SrTiO<sub>3</sub> in the perovskite structure with 4 Ba and 4 Zr substituting for Sr and Ti, respectively, per 8 f.u., one quasi-random realization, no residual stress by HSE06 on r2SCAN+rVV10 geometries (remark: not checked against measurements) => E<sub>form</sub> from 0.5 perovskite-type SrTiO<sub>3</sub> and 0.5 perovskite-type BaZrO<sub>3</sub> 162.4 meV per formula unit